DFT results

At the HSE06 level, InZrSc2 in P4/mmm, #123 shows a mean density of states in a window of roughly ±0.2 eV centred on E_F of 0.691 states/eV per atom, an average electron speed at the Fermi level of 4.119 10⁵ m/s, a Hill-averaged shear modulus G_H of 46.47 GPa, an aggregate Young's modulus Y (VRH) of 115.7 GPa, an elastic stiffness constant C11 of 141.1 GPa and an elastic stiffness constant C12 of 24.43 GPa.
At the LDA level, InNiLa2Mg in P4/mmm, #123 (+3% shear, axes [110] and [001]) shows a mean density of states in a window of roughly ±0.2 eV centred on E_F of 0.812 states/eV per atom.
According to PBEsol, Ru5Co4 in I4/mmm, #139 (+2% uniaxial strain parallel to [110]) has a mean density of states in a window of roughly ±0.2 eV centred on E_F of 1.248 states/eV per atom, a strain energy of 5.219 meV/atom and a uniaxial tensile stress (negative in compression) of 7.087 GPa.
At the AM05 level, Zn3Ni2Ta in P4/mmm, #123 shows a mean density of states in a window of roughly ±0.2 eV centred on E_F of 0.509 states/eV per atom.
According to v2-sregTM, B19 RhMo (+1.2% uniaxial strain parallel to [100]) has a mean density of states in a window of roughly ±0.2 eV centred on E_F of 0.798 states/eV per atom and an average electron speed at the Fermi level of 5.115 10⁵ m/s.
At the LDA level, Pd2Nb in Immm, #71 (under 6 GPa pressure) shows a mean density of states in a window of roughly ±0.2 eV centred on E_F of 0.606 states/eV per atom and an average electron speed at the Fermi level of 5.619 10⁵ m/s.
At the PBEsol level, Ga6CuCa in P4/mmm, #123 (under 5 GPa pressure) shows a mean density of states in a window of roughly ±0.2 eV centred on E_F of 0.225 states/eV per atom.
According to v2-sregTM, TlNi5As in P4/mmm, #123 has a mean density of states in a window of roughly ±0.2 eV centred on E_F of 0.249 states/eV per atom.
According to PBEsol, Ni3Co4Pt in Pmm2, #25 (-1% isotropic strain within the (010) plane) has a mean density of states in a window of roughly ±0.2 eV centred on E_F of 1.093 states/eV per atom, a near-E_F spin polarization of -68.33 %, a maximum site-projected spin moment of 1.762 μB, a strain energy of 2.121 meV/atom and a mean in-plane normal stress in the tension-positive convention of -3.333 GPa.
According to r2SCAN, ZrTiVN3 in P3m1 (+2.4% biaxial strain in the (0001) plane, other dimensions held) has a mean density of states in a window of roughly ±0.2 eV centred on E_F of 0.547 states/eV per atom, a strain energy of 21.04 meV/atom and a mean in-plane normal stress in the tension-positive convention of 13.34 GPa.
According to r2SCAN, PdPt2Co in P4/mmm, #123 has a mean density of states in a window of roughly ±0.2 eV centred on E_F of 0.881 states/eV per atom, an average electron speed at the Fermi level of 4.528 10⁵ m/s, a near-E_F spin polarization of -48.67 % and a maximum site-projected spin moment of 2.253 μB.
At the MS-B86bl level, CeCuO3 in R-3c shows a mean density of states in a window of roughly ±0.2 eV centred on E_F of 0.595 states/eV per atom.